First-principles data

## one nitrogen atom introduced into the amorphous Mo2C structure, in one cell, at the highest saddle of the easiest endless path, with nearby atoms Mo 1.92, Mo 1.99, Mo 2.08, Mo 2.15 Å away
r²SCAN results
remark: a learned potential made the glass; no mode is imaginary here, as the unstable one also moves the host
lowest of the three local vibrational mode (LVM) frequencies of N in the frozen host: 138 1/cm
vibrational wavenumber of N in the frozen host (intermediate of three modes): 573 1/cm
wavenumber of the highest of three localised nitrogen modes in a rigid host: 789 1/cm